First-principles data

Task: estimate the ωB97X-D3(BJ) result for the transition state of the gas-phase ligand exchange Co(CH2CHCH2)(CO)3 + SiH2I2 → CoI(CO)3 + SiH2ICH2CHCH2 (triplet path).
Answer: r_Si–C (forming bond) 2.48 Å and Mayer bond order of the incipient Si···C bond 0.39